Calculated properties

When BaSnGe (No. 156) is calculated with r2SCAN meta-GGA, the density ρ is 5.68 g/cm3, the decomposition energy (negative if stable) is 11 meV per atom and the E_coh is 3.69 eV/atom.
When Li6PdH8 (Fm-3m) is calculated with r2SCAN meta-GGA, the density ρ is 2.00 g/cm3, the decomposition energy (negative if stable) is 60 meV per atom, the E_coh is 2.51 eV/atom and the electronic DOS g(EF) is 0.09 per eV per atom.
We ran r2SCAN meta-GGA on Mn3CoB4 (No. 38) and found that its density ρ is 6.70 g/cm3, its decomposition energy (negative if stable) is 33 meV per atom, its E_coh is 5.29 eV/atom and its electronic DOS g(EF) is 0.43 per eV per atom.
We ran r2SCAN meta-GGA on KNa11Al4F24 (R3) and found that its density ρ is 2.95 g/cm3, its decomposition energy (negative if stable) is 18 meV per atom and its E_coh is 4.60 eV/atom.
When Na3Li2Ge3 (No. 193) is calculated with r2SCAN meta-GGA, the density ρ is 3.06 g/cm3, the decomposition energy (negative if stable) is 160 meV per atom, the E_coh is 2.36 eV/atom and the electronic DOS g(EF) is 0.44 per eV per atom.
We ran r2SCAN+rVV10 on TlNbI3Br2Cl (No. 1) and found that its density ρ is 4.99 g/cm3, its decomposition energy (negative if stable) is 30 meV per atom and its E_coh is 3.07 eV/atom.
We ran r2SCAN+rVV10 on MgZnTe2 (No. 160) and found that its density ρ is 4.66 g/cm3, its decomposition energy (negative if stable) is 24 meV per atom and its E_coh is 2.88 eV/atom.
When Na2AuP (No. 194) is calculated with HSE06 hybrid DFT, the density ρ is 5.71 g/cm3 and the decomposition energy (negative if stable) is 130 meV per atom.
When KNbO2 (P63/mmc) is calculated with r2SCAN meta-GGA, the density ρ is 5.39 g/cm3, the decomposition energy (negative if stable) is 20 meV per atom and the E_coh is 5.57 eV/atom.
When Ta2O3F3 (No. 166) is calculated with r2SCAN meta-GGA, the density ρ is 6.23 g/cm3, the decomposition energy (negative if stable) is 26 meV per atom, the E_coh is 6.61 eV/atom and the electronic DOS g(EF) is 0.30 per eV per atom.
In the lab, MnSi (cubic, P213) shows a density of 5.9 g/cm³. We ran r2SCAN meta-GGA on MnSi (manganese monosilicide) (No. 123) and found that its density ρ is 6.20 g/cm3, its decomposition energy (negative if stable) is 166 meV per atom, its E_coh is 4.11 eV/atom and its electronic DOS g(EF) is 0.51 per eV per atom.
When Mn3FeCrS5 (No. 156) is calculated with r2SCAN meta-GGA, the density ρ is 4.38 g/cm3, the decomposition energy (negative if stable) is 106 meV per atom, the E_coh is 4.16 eV/atom and the electronic DOS g(EF) is 0.17 per eV per atom.
When TaON (tantalum oxynitride) (No. 14) is calculated with r2SCAN meta-GGA, the density ρ is 8.98 g/cm3, the decomposition energy (negative if stable) is 64 meV per atom and the E_coh is 7.31 eV/atom.
When Sc2SbI2 (P-3m1) is calculated with r2SCAN meta-GGA, the density ρ is 4.89 g/cm3, the decomposition energy (negative if stable) is -27 meV per atom, the E_coh is 3.91 eV/atom and the electronic DOS g(EF) is 0.39 per eV per atom.
When ZnGeN2 (zinc germanium nitride) (No. 26) is calculated with r2SCAN meta-GGA, the density ρ is 6.06 g/cm3, the decomposition energy (negative if stable) is 26 meV per atom and the E_coh is 4.02 eV/atom.
When La2Al3O6N (No. 113) is calculated with r2SCAN meta-GGA, the density ρ is 4.75 g/cm3 and the E_coh is 6.58 eV/atom.